First-principles data

1. tetragonal ThPd5Ga2(0 0 1) surface [I4/mmm], sites: 2: the study of adsorption in the RPA (on RPBE's orbitals and structures) RPA energy of atop CO relative to its most stable non-atop site 0.10 eV
2. Ca2Pd5Ga4 [Fmmm], (001) surface: the study of adsorption in the RPA (on RPBE's orbitals and structures) RPA energy of atop CO relative to its most stable non-atop site -0.03 eV
3. trigonal V4Pt2C3(0001) surface [P-3m1], sites: 2: the study of adsorption in the RPA (on RPBE's orbitals and structures) RPA energy of atop CO relative to its most stable non-atop site -0.33 eV
4. orthorhombic Ca2NiAu(0 0 1) surface [Amm2], sites: 2: the study of adsorption in the RPA (on RPBE's orbitals and structures) RPA energy of atop CO relative to its most stable non-atop site -0.03 eV
5. orthorhombic Ru3GaGe2(1 3 1) surface [Cmmm], sites: 2: the study of adsorption in the RPA (on RPBE's orbitals and structures) RPA energy of atop CO relative to its most stable non-atop site -0.62 eV
6. L10 TiGa(1 1 0) surface, sites: 2: the study of adsorption in the RPA (on RPBE's orbitals and structures) RPA energy of atop CO relative to its most stable non-atop site 0.26 eV